First-principles data

[RPBE] NiSnS₂ in P3̄m1 (remark: doubtful: it includes the strain energy of another functional's geometry): formation energy from the elements = -0.07 eV per atom